Simulation summary

Q: What does OFR2 give for W2MoSiC4 [P3m1] (P3m1 order with 20% unlike pairs)?
A: The D(E) averaged from about 0.4 eV below to about 0.4 eV above EF is 0.514 states/eV per atom.